Computed values

Calculations on the band of the bend of OH bonded to Si (mixed with the Si-O stretch of OH bonded to Si; motion of the slab's own bonds; the higher in wavenumber of 2 such; 2 modes per cell) at the reacting site after the step Y-O-H* + HfCl4 → Y-O-HfCl3* + HCl (earlier: YCp3 binds at O-H and loses Cp as CpH, then H2O replaces the grafted group's Cp with OH, releasing CpH (twice)) on low-cristobalite SiO2(101) (single-silanol coverage: 4.9 nm⁻²) (1.6 nm² cell) with DFT (PBEsol) (remark: such values missed their lab check in r2SCAN+rVV10; another conformer than in r2SCAN+rVV10; one OH had gained or lost an atom beforehand, which the equation doesn't show; the product may have lower forms) yield an intensity-weighted mean harmonic frequency of 949 cm^-1.